First-principles data

[RuO$_{2}$(C$_{3}$H$_{3}$O$_{4}$)(OH)(H$_{2}$O)] in aqueous solution, trigonal bipyramidal, triplet, ligand bound by 1 carboxyl O, protonated at carboxyl O; ligand, in any protonation state: malonate by ωB97M-V/SMD//B3LYP-D4 with no outer waters -> partial charge on Ru from IAO population analysis 1.77 e, malonate ligand IAO charge -0.61 e, IAO charge on the hydroxide ligand -0.37 e, IAO charge q(O$_{oxo}$), mean per ligand -0.50 e, IAO charge on the water ligand 0.22 e, most positive IAO partial charge among the hydrogen atoms 0.455 e